Simulation summary

crystal, space group, method, shear modulus G [GPa], modulus of elasticity [GPa]
NiTaO4, "I4_1md, no. 109", r2SCAN, 95, 246
Fe5Al6, "I4/mmm, no. 139", r2SCAN, 99, 234